{"formula": "ScTh", "sg": "P4/mmm", "xc": "PET-MAD-S 1.6 (machine-learned potential)", "remark": "doubtful: the cell and its end members may not have kept one structure", "enthalpy of mixing ΔH_mix with respect to pure Fm-3m thorium and Fm-3m scandium [meV atom⁻¹]": -45.52}